{"compound": "ditantalum pentoxide", "space_group": "Pmmn", "system": "at p = 10 GPa", "method": "hybrid DFT (HSE06)", "largest Ta–ligand distance in the first coordination shell [Å]": 2.169, "ΔV/V_0 [%]": -3.914}
{"compound": "Ni5Ta", "space_group": "Cmmm", "system": "(001)-plane biaxial strain: -2.25%", "method": "DFT (r2SCAN)", "largest Ta–ligand distance in the first coordination shell [Å]": 2.565, "strain along the (001) plane normal [%]": 2.630}
{"compound": "indium orthotantalate", "space_group": "Cmmm", "system": "uniaxial strain ∥ [100]: +1%", "method": "DFT (r2SCAN)", "largest Ta–ligand distance in the first coordination shell [Å]": 2.020, "strain averaged over the two transverse directions [%]": -0.163}
{"compound": "NbTaP2", "space_group": "Pmm2", "system": "(010)-plane biaxial strain: -0.75%", "method": "DFT (r2SCAN)", "largest Ta–ligand distance in the first coordination shell [Å]": 2.534, "strain along the (010) plane normal [%]": 0.610}
{"compound": "tantalum monoboride", "space_group": "Cmcm", "system": "(001)-plane biaxial strain: -0.8%", "method": "DFT (r2SCAN)", "largest Ta–ligand distance in the first coordination shell [Å]": 2.533, "strain along the (001) plane normal [%]": 0.451}
{"compound": "NbTaHfC2", "space_group": "Imm2", "system": "(001)-plane biaxial strain: -1%", "method": "DFT (r2SCAN)", "largest Ta–ligand distance in the first coordination shell [Å]": 2.173, "strain along the (001) plane normal [%]": 0.657}
{"compound": "Mo3TaTi2", "space_group": "Cmmm", "system": "uniaxial strain ∥ [100]: -1%", "method": "DFT (r2SCAN)", "largest Ta–ligand distance in the first coordination shell [Å]": 2.766, "strain averaged over the two transverse directions [%]": 0.455}